r2SCAN meta-GGA predicts that Sr5Au2O8 in I4/mmm has a volumetric mass density of 7.06 g/cm^3, an energy above the lowest-energy combination of other phases of -32 meV per atom and a crystal binding energy relative to isolated atoms of 4.75 eV atom⁻¹.
r2SCAN meta-GGA predicts that VMo5B4 in P4/m has a volumetric mass density of 8.60 g/cm^3, an energy above the lowest-energy combination of other phases of 12 meV per atom, a crystal binding energy relative to isolated atoms of 6.25 eV atom⁻¹ and a DOS at the Fermi level of 0.44 per eV per atom.
r2SCAN meta-GGA gives a chalcopyrite copper aluminum diselenide(101) slab a surface energy σ of 0.48 J/m2.
r2SCAN meta-GGA gives Zr3Fe4Si4 in Immm a shear modulus μ of 96 GPa and a tensile modulus of 238 GPa.
r2SCAN+U predicts that LiY5Mo2O12 in Cm has a net magnetic moment μ of 0.00 μB/atom.
band alignment in G0W0 (on r2SCAN's bands) gives a Sr3TiO5(101) slab in I4/mcm (remark: about 2.7 eV less on a face of like energy; the crystal distorts in a learned potential) a G₀W₀ ionization energy (IE) of the lowest-energy facet of 6.03 eV and an EA (G0W0, most stable surface) of 0.58 eV.
r2SCAN+rVV10 predicts that Mg2PtAl in P6_3/mmc has an E_form of -0.73 eV atom⁻¹.
r2SCAN meta-GGA gives a dilute Mn solute in Co6GeB2 in Immm a dissolution energy of manganese of -0.45 eV, a solution energy of Mn at the solubility limit of 0.43 eV and a lattice volume change per dissolved manganese atom of 0.3 Å^3.
r2SCAN+U predicts that the (101) surface of VO in Pmmn has a surface energy σ of 1.37 J/m2.
r2SCAN meta-GGA gives Gd3VO6 in Cmc2_1 an atomic volume of 14.0 Å3/atom.
r2SCAN meta-GGA gives KGeAs in P63mc an atomic volume of 27.2 Å3/atom.
RPBE gives V4GaC2 in Cmcm (compare: mixture) a volume V from the Hammer–Hansen–Nørskov functional (RPBE) of 11.59 Å3/atom, a RPBE enthalpy of formation ΔH_f at 0 K of -0.421 eV atom⁻¹ and a maximum atomic moment m_max at the RPBE level of 0.00 Bohr magnetons.
DFT (PBEsol) predicts that DyCu2Ge2 in I4/mmm has an atomic volume of 16.2 Å3/atom.
r2SCAN+U predicts that FeCr8Mo7F48 in R-3 has a max. atomic moment of 4.11 Bohr magnetons, a saturation magnetisation μ_0M_s of 0.03 T and an energy gain of the FM state over the most stable alternative spin configuration of -11 meV per magnetic atom.
r2SCAN, by a search for non-collinear orders predicts that Sr2CdIrO6 in P2_1/c has a total magnetic moment allowing for noncollinear order of 0.00 μB per formula unit.
DFT (PBEsol) predicts that the (001) surface of YMoC2 in Pnma has a surface energy σ of 1.98 J/m2.
When PdPS (Pbcn) is measured, the optical gap is 1.38 eV (single crystal, 298 K, optical transmission). HSE06+D3 gives palladium phosphide sulfide in Pbcn a calculated E_gap of 1.75 eV.
the study of adsorption in HSE06 (starting from r2SCAN's structures) predicts that a Sc2NS(10-12) slab in P6_3/mmc has an energy of hydrogen adsorption with the Heyd–Scuseria–Ernzerhof (HSE06) functional of -1.59 eV, an energy of chlorine adsorption with the Heyd–Scuseria–Ernzerhof (HSE06) functional of -3.93 eV and an E_ads(H) − E_ads(Cl) (HSE06) of 2.33 eV.
r2SCAN meta-GGA gives Ca10AlTi8NbSi10O50 in P-1 an atomic volume of 11.5 Å3/atom.
r2SCAN+rVV10 gives LaBi3O4Br4 in C2/m a net magnetic moment μ of 0.00 μB/atom.
r2SCAN meta-GGA gives a Hf3MnN(011) slab in Cmcm a work function of 3.81 eV.
As measured, MnAl2O4 (Fd-3m) has a linear thermal expansion coefficient of 7.18 10⁻⁶/K (298 to 1273 K). r2SCAN+U predicts that manganese aluminate spinel has a fully quasiharmonic direction-averaged coefficient of linear thermal expansion at room temperature (r²SCAN+U) of 5.8 ppm/K and a degree of cancellation of the positive thermal expansivity contribution by negative-γ phonon modes at room temperature (Hubbard-corrected r2SCAN) of 4 %.
the study of adsorption in HSE06+D4 (starting from r2SCAN's structures) gives the (01-18) surface of Ti4C3N in R-3m a chlorine adsorption energy E_ads at the HSE06-D4 level of -0.93 eV.
r2SCAN meta-GGA predicts that Mg3WO6 in R-3 has an E_form of -2.77 eV atom⁻¹.
r2SCAN meta-GGA gives Y2NiGe in Amm2 (elements: metals) a lowest antisite pair formation energy of 0.29 eV.
r2SCAN+rVV10 predicts that Zr3As in P4_2/n has an atomic volume of 20.6 Å3/atom.
r2SCAN meta-GGA gives a Ba6Au3Sb(10-2) slab in P2_1/m a work function of 2.65 eV.
r2SCAN meta-GGA gives Hf36ZnSi17C18 in P-6m2 a volumetric mass density of 10.69 g/cm^3, an energy above the lowest-energy combination of other phases of 121 meV per atom, a crystal binding energy relative to isolated atoms of 7.05 eV atom⁻¹ and a DOS at the Fermi level of 0.37 per eV per atom.
r2SCAN+rVV10 gives YHf2In4 in I4/mmm an atomic volume of 22.8 Å3/atom.
r2SCAN+U predicts that Li5Mn2Fe3O10 in C2/c has an incompressibility of 136 GPa.
r2SCAN meta-GGA gives a ScCuPb(20-23) slab in P6_3mc a surface energy σ of 1.24 J/m2.
r2SCAN+rVV10 gives gold oxychloride in R-3 an E_form of -0.32 eV atom⁻¹.